Calculated properties

Mn2GeO4 in Pbam was studied in hybrid DFT (HSE06) (remark: not the ground state), where its net spin moment equals 1.4 Bohr magnetons per atom.
Within r2SCAN+rVV10, LaPd$_{4}$Se$_{2}$ in P4$_{2}$/mnm, no. 136 is found to have a DOS within ~0.4 eV of E$_{F}$ of 0.459 states/eV per atom.